With optB86b-vdW, we obtain for a neutral vanadium vacancy in cubic VIr₇ (space group Fm-3m) (32-site supercell, μ_Ir at the Ir-rich limit) (remark: doubtful: it includes the strain energy of another functional's geometry) a formation energy E_f of 1.25 eV.
With PET-OMat-S (machine-learned potential), we obtain for a neutral Cu vacancy (site 3 of 4) in orthorhombic ordered Hf₀.₅Zr₀.₅Cu₃ (space group Pmm2) (32-atom cell, chemical potentials of the pure elements) a formation energy E_f of 1.02 eV.
Calculations on a neutral Al vacancy (4-fold site) in monoclinic Mg₂InAl₃O₈ (space group C2/m) (28-atom cell, chemical potentials of the pure elements) with vdW-DF-cx (remark: doubtful: it includes the strain energy of another functional's geometry) yield a formation energy E_f of 12.40 eV.
With DFT-LDA, we obtain for the neutral Cl self-interstitial in trigonal CsPbBiCl₆ (space group P312) (27-atom cell, chemical potentials of the pure elements) (remark: doubtful: it includes the strain energy of another functional's geometry) a formation energy E_f of 0.12 eV.
With DFT (PBEsol), we obtain for a neutral Mn-on-Mo antisite (site 1 of 3) in orthorhombic Nb₆Mo₅Mn (space group Immm) (24-atom cell, chemical potentials of the pure elements) a formation energy E_f of 0.16 eV.
Calculations on a neutral interstitial H atom in rhombohedral Sr₂PtPd₃ (space group R-3m) (24-atom cell, chemical potentials of the pure elements) with rev-vdW-DF2 (remark: doubtful: it includes the strain energy of another functional's geometry) yield a formation energy E_f of 0.16 eV.
With r2SCAN meta-GGA, we obtain for a neutral Al-on-Zn antisite (site 1 of 3) in tetragonal Sr₂Zn₄AlGe₃ (space group P-4m2) (30-atom cell, chemical potentials of the pure elements) a formation energy E_f of 0.03 eV.
With r2SCAN+D3(BJ), we obtain for a neutral Sb vacancy in tetragonal La₄SnSb₂ (space group I-42d) (28-atom cell, chemical potentials of the pure elements) a formation energy E_f of 4.28 eV.
Calculations on a neutral Sn vacancy (site 2 of 5) in monoclinic ordered Sn₀.₅Ge₀.₄Si₀.₁ (space group Cm) (30-atom cell, chemical potentials of the pure elements) with DFT-LDA (remark: doubtful: it includes the strain energy of another functional's geometry) yield a formation energy E_f of 1.85 eV.
With PET-OMat-S (machine-learned potential), we obtain for a neutral In-on-Al antisite (site 3 of 4) in InAl4P4As (space group Imm2) (30-atom cell, from the pure elements) a formation energy E_f of 0.78 eV.
With r2SCAN+D3(BJ)+SOC, we obtain for a neutral Zn-on-Ge antisite (3-fold site) in trigonal CaZnGe (space group P31m) (27-atom cell, chemical potentials of the pure elements) a formation energy E_f of 1.54 eV.
With HSE06 hybrid DFT, we obtain for a neutral V vacancy (next to 6 N) in Nb2VCN2 (space group P3m1) (48-atom cell, from the pure elements) (remark: doubtful: it includes the strain energy of another functional's geometry) a formation energy E_f of 1.62 eV.
Calculations on a neutral W-on-Ti antisite in TiTa2W5 (space group I4/mmm) (32-atom cell, from the pure elements) with HSE06 hybrid DFT (remark: doubtful: it includes the strain energy of another functional's geometry) yield a formation energy E_f of -0.62 eV.
Calculations on a neutral W vacancy (site 1 of 2) in orthorhombic NbW₂MoS₈ (space group Pmm2) (24-atom cell, chemical potentials of the pure elements) with MS1 (remark: doubtful: it includes the strain energy of another functional's geometry) yield a formation energy E_f of 6.38 eV.
With MS-B86bl, we obtain for a neutral Sn vacancy in SnPtGe (space group F-43m) (24-atom cell, from the pure elements) (remark: doubtful: it includes the strain energy of another functional's geometry) a formation energy E_f of 1.29 eV.
Calculations on the neutral K self-interstitial in trigonal KAgZrF₆ (space group P312) (27-atom cell, chemical potentials of the pure elements) with OFR2 (remark: doubtful: it includes the strain energy of another functional's geometry) yield a formation energy E_f of -2.07 eV.
Calculations on a neutral Y-on-Pt antisite (site 4 of 4) in CaY3Pt8 (space group P3m1) (36-atom cell, from the pure elements) with DFT (PBEsol) yield a formation energy E_f of 1.05 eV.
With HSE06 hybrid DFT, we obtain for a neutral interstitial H atom in tetragonal Ca₄GeSe₅ (space group I4) (30-atom cell, chemical potentials of the pure elements) (remark: doubtful: it includes the strain energy of another functional's geometry) a formation energy E_f of 1.52 eV.
With PET-OMat-S (machine-learned potential), we obtain for a neutral Mn vacancy in TaMn2Ga (space group Fm-3m) (32-atom cell, from the pure elements) a formation energy E_f of 1.29 eV.
With TM, we obtain for a neutral Zr vacancy in hexagonal ZrNbRh₆ (space group P6₃/mmc) (48-atom cell, chemical potentials of the pure elements) (remark: doubtful: it includes the strain energy of another functional's geometry) a formation energy E_f of 5.67 eV.
Calculations on a neutral N vacancy (next to 2 Hf and 4 Ti) in tetragonal Hf₃ZrTi₂N₆ (space group P4/mmm) (48-atom cell, chemical potentials of the pure elements) with HSE06 hybrid DFT (remark: doubtful: it includes the strain energy of another functional's geometry) yield a formation energy E_f of 2.71 eV.
Calculations on a neutral Si vacancy (next to 4 Si) in tetragonal ordered Ge₀.₃₇₅Si₀.₆₂₅ (space group P-4m2) (32-site supercell, μ_Ge at the Ge-rich limit) with HSE06 hybrid DFT (remark: doubtful: it includes the strain energy of another functional's geometry) yield a formation energy E_f of 4.07 eV.
With r2SCAN meta-GGA, we obtain for a neutral S vacancy (site 2 of 3) in monoclinic PbCd₅S₃Te₃ (space group Cm) (36-atom cell, chemical potentials of the pure elements) a formation energy E_f of 3.25 eV.
Calculations on a neutral Pt vacancy in TiPtPd (space group Pnma) (24-atom cell, from the pure elements) with r2SCAN+SOC (remark: doubtful: it includes the strain energy of another functional's geometry) yield a formation energy E_f of 2.68 eV.
With HSE06 hybrid DFT, we obtain for a neutral N vacancy (next to 4 Al) in GaAl3N2As2 (space group Pm) (32-atom cell, from the pure elements) (remark: doubtful: it includes the strain energy of another functional's geometry) a formation energy E_f of 3.83 eV.
With DFT (PBEsol), we obtain for a neutral Rh vacancy (site 1 of 3) in tetragonal Sr₂Rh₄AgSn₃ (space group P-4m2) (30-atom cell, chemical potentials of the pure elements) a formation energy E_f of 1.33 eV.
With OFR2, we obtain for a neutral interstitial B atom in tetragonal MgAu₂Sn (space group P4/mmm) (32-atom cell, chemical potentials of the pure elements) (remark: doubtful: it includes the strain energy of another functional's geometry) a formation energy E_f of 2.01 eV.
Calculations on a neutral Zr-on-Ti antisite (site 2 of 3) in tetragonal ordered Zr₀.₂₅Ti₀.₇₅Fe (space group P4/mmm) (32-atom cell, chemical potentials of the pure elements) with DFT (PBEsol) yield a formation energy E_f of 0.63 eV.
Calculations on a neutral P-on-Ge antisite in hexagonal Ti₄GeC₂P (space group P-6m2) (32-atom cell, chemical potentials of the pure elements) with SevenNet-0 (machine-learned potential) yield a formation energy E_f of -0.75 eV.
With PET-MAD-S 1.6 (machine-learned potential), we obtain for a neutral Ge vacancy in tetragonal Sr₂SnGe₂ (space group P4/mbm) (30-atom cell, chemical potentials of the pure elements) a formation energy E_f of 0.51 eV.
Calculations on a neutral N vacancy in tetragonal ordered Hf₀.₅Ti₀.₅N (space group I4₁/amd) (32-atom cell, chemical potentials of the pure elements) with revTPSS (remark: doubtful: it includes the strain energy of another functional's geometry) yield a formation energy E_f of 3.19 eV.
Calculations on a neutral Sb vacancy (site 2 of 4) in InGa6Sb7 (space group P1) (28-atom cell, from the pure elements) with DFT (PBEsol) (remark: doubtful) yield a formation energy E_f of 2.75 eV.